DFT results

We ran DFT-r2SCAN on HgMnTe2 (R-3m) and found that its near-Fermi-level density of states (DOS, window half-width ≈ 0.2 eV) is 0.309 states/eV per atom, its mean carrier speed at the Fermi energy is 7.264 10⁵ m/s, its spin polarization around the Fermi energy is 54.83 % and its maximum site-projected spin moment is 3.611 μB.
When a neutral vacancy on the fluorine sublattice (V_F) in rorisite (CaFCl) (P4/nmm) (+1.2% biaxial (001) strain, 24-atom supercell, elemental reference states) is calculated with SevenNet-0 (machine-learned potential), the E_f is 5.5 eV.
When In6Al2Sb3P3As2 (Cm) is calculated with DFT (LDA) (remark: doubtful: it includes the strain energy of another functional's geometry), the formation energy per atom is -0.2 eV/atom.
When bromine on the chlorine site (Br_Cl) (site 1 of 2) in MnPbNa2Cl6 (R3) (1 out of 24) is calculated with PBEsol+DMFT, the largest persistent d-electron local moment in the paramagnet is 4.872 μB and the maximum equal-time d-shell moment is 4.885 μB.